First-principles data

With r2SCAN+rVV10, we obtain for BiTeS [C2/m] a theoretical density of 6.56 g/cm³, an energy relative to competing phases of 57 meV atom⁻¹ and an atomisation energy per atom of 2.98 eV per atom.

Calculations on ferroelectric LiNbO3 [R3c] with r2SCAN yield a theoretical density of 4.64 g/cm³, an energy relative to competing phases of -27 meV atom⁻¹ and an atomisation energy per atom of 6.10 eV per atom. When it is measured, the density is 4.64 g/cm³ (298 K).

Calculations on Au4Cd [I4/m] with r2SCAN yield a theoretical density of 16.66 g/cm³, an energy relative to competing phases of 1 meV atom⁻¹, an atomisation energy per atom of 3.08 eV per atom and a DOS at E_F of 0.27 per eV per atom.

Calculations on Ca4InGe4 [C2/c] with r2SCAN yield a theoretical density of 4.26 g/cm³, an energy relative to competing phases of 5 meV atom⁻¹, an atomisation energy per atom of 3.61 eV per atom and a DOS at E_F of 0.24 per eV per atom.

With r2SCAN+rVV10, we obtain for MgZn4Se5 [P3m1] a theoretical density of 4.88 g/cm³, an energy relative to competing phases of 18 meV atom⁻¹ and an atomisation energy per atom of 3.14 eV per atom.

Calculations on LuNiGa [Pnma] with r2SCAN+rVV10 yield a theoretical density of 10.14 g/cm³, an energy relative to competing phases of -34 meV atom⁻¹, an atomisation energy per atom of 4.86 eV per atom and a DOS at E_F of 0.54 per eV per atom.

Calculations on YMoB4 [Pbam] with r2SCAN yield a theoretical density of 5.96 g/cm³, an energy relative to competing phases of -41 meV atom⁻¹ and an atomisation energy per atom of 6.43 eV per atom.

Calculations on Gd3AlO6 [P-1] with r2SCAN yield a theoretical density of 7.36 g/cm³, an energy relative to competing phases of 170 meV atom⁻¹ and an atomisation energy per atom of 6.75 eV per atom.